r2SCAN predicts that CaGaH₅ (space group P2₁, no. 4) has a magnetic moment per atom of 0.00 μ_B/atom.
r2SCANh gives RbBa7Ta16O48 (space group P-31m) a mean atomic volume of 15.7 A^3/atom.
r2SCAN+U gives SrV₂O₅ (space group Pmmn, no. 59) an OH adsorption free energy of -0.62 eV, a η_OER of 1.73 V, a ΔG_O* − ΔG_OH* of 0.16 eV and an unsigned offset of the step free energy ΔG(OH → O) from 1.6 eV of 1.44 eV.
r2SCAN gives a (010)-oriented surface of La₆PtAg₅ (space group Cmmm, no. 65) a r2SCAN-calculated adsorption energy E_ads for H₂O of -0.77 eV, a r2SCAN-calculated adsorption energy E_ads for NH₃ of -0.76 eV and a r²SCAN relative adsorption energy ΔΔE_ads(H₂O − NH₃) of -0.015 eV.